Simulation summary

When Si: silicon with 2 B added and 3 Si removed, in charge state −2, structure c65a17 is calculated with PBEsol, the E_rel (start = 0) is -0.38 eV.